Calculated properties

crystal  space group  system  theory  remark  result
Y2C  -  film, in (10-11) orientation,, film thickness ~9 Å  PBEsol  -  work function φ 2.75 eV
Ta2CN  P-6m2  S substituting for C, 1 in 8  vdW-DF-cx  -  density of states N(E) averaged over approximately EF ± 0.4 eV 0.441 states/eV per atom
monoclinic WMoS3Se  P2/m  2D slab, 1 monolayer  LDA  doubtful  ionization potential (IP) 5.50 eV
L12 MnNi3  Pm-3m  Sn_{Ni} defect, on 1 of 24 sublattice sites  r2SCAN  doubtful  total spin moment per cell 43.31 μ_B